Calculated properties

Within r2SCAN+rVV10, a Fm-3m Al(110)/Pnma Ca2Sn(001) junction, coincidence cell 3 is found to have a shortest interfacial contact distance of 2.77 angstrom and an interface dipole (ID) of 1.55 eV.
a Fm-3m Al(100)/P-3m1 La2O2Se(01-11) junction was studied in r2SCAN+rVV10, where its shortest interfacial contact distance equals 1.84 angstrom and its interface dipole (ID) equals 1.67 eV.
a Pmmn Cu3Sn(001)/R-3m TlSbTe2(01-12) junction was studied in r2SCAN+rVV10, where its shortest interfacial contact distance equals 2.60 angstrom and its interface dipole (ID) equals 0.0110 eV.
Within r2SCAN+rVV10, a Fm-3m PtSn2(110)/Cmce KO(010) junction is found to have a shortest interfacial contact distance of 3.35 angstrom and an interface dipole (ID) of 1.84 eV.